Computed values

GW (G0W0 from PBE) predicts that SnSi5 (space group No. 44) (under 1 GPa pressure) has a calculated bandgap of 0.8 eV.
GGA-PBEsol predicts that InAlN2 (space group P3m1) (+3% uniaxial strain along [0001]) has an electron effective mass m* of 0.11 mₑ.
LAK predicts that Al6P5N (space group No. 157) ((0001) biaxial strain, ε_∥ = +2.4%, ε_⊥ = 0) has an energy relative to the unstrained structure of 16.26 meV atom⁻¹ and a half-trace of the in-plane stress tensor (compression negative) of 5.617 GPa.
DFT-LDA predicts that Sc2Ge2Te5 (space group P-3m1) (-3% biaxial strain in the (0001) plane) has a cell volume per atom of 26 Å3/atom.
GGA-PBE predicts that AlNbO4 (space group No. 65) (+1% biaxial strain parallel to (001)) has an a-axis length of 6.496 Å, a length of lattice vector b of 6.651 Å, a unit-cell edge length c of 2.980 Å, a ρ of 4.742 g/cc, an average distance from each atom to its closest neighbor of 1.969 Å and a shortest Nb–neighbor distance in the first coordination shell of 1.994 Å.
LAK gives In2TeS (space group Fmmm) (+3% biaxial strain in the (010) plane) a calculated direct gap E_g,dir of 0.654 eV.
GGA-PBE gives WCo7 (space group No. 25) (+1.5% biaxial strain parallel to (100)) a cell volume per atom of 12 Å3/atom.
GGA-PBEsol predicts that TaWRu2 (space group No. 47) has a formation energy per atom of 0.0 eV atom⁻¹.
GGA-PBE predicts that an atomically thin sheet of Fe2PCl (-1% uniaxial strain along the shortest lattice vector) (remark: doubtful: the cells may differ in a second way, such as a distortion that only some of them made, so their differences needn't come from the stated change) has a work function φ of 5.5 eV.
PET-MAD-S 1.6 (machine-learned potential) gives AlVGe2 (space group No. 160) a formation energy per atom of 0.4 eV atom⁻¹.
GGA-PBEsol gives SrZrO3 (space group No. 99) (remark: doubtful: it includes the strain energy of another functional's geometry) a formation energy per atom of -3.4 eV atom⁻¹. In the lab, SrZrO3 (Pnma) shows a formation enthalpy of -3.686 eV/atom (298 K).
GGA-PBEsol predicts that La2PbSnO6 (space group No. 148) has a reciprocal of the direction-averaged inverse hole effective mass of 1.737 mₑ, a G_Hill of 41.17 GPa, a VRH-averaged elastic modulus E of 107.7 GPa, a C11 of 199.9 GPa and a C12 of 104.9 GPa.
PBE+U gives K2Ta4Cr2O13 (space group C2/m) a calculated E_g sampled on the k-grid (possibly larger than the full-zone gap, set to 0 when less than 0.1 eV) of 1.31 eV.
r²SCAN gives CdIn4As4S (space group No. 160) a ρ of 5.363 g/cc, an average distance from each atom to its closest neighbor of 2.602 Å, an a-axis length of 4.296 Å, a unit-cell edge length c of 52.49 Å and an average distance from the In site to its 4 nearest neighbors of 2.628 Å.
GGA-PBEsol predicts that Hf4WSi5 (space group No. 166) (under 3 GPa pressure) has a cell volume per atom of 18 Å3/atom.
GGA-PBEsol predicts that Ru3Al (space group No. 71) has an average DOS within approximately ±0.2 eV of the Fermi level of 0.904 states/eV per atom and an average Fermi velocity of 3.234 10⁵ m/s.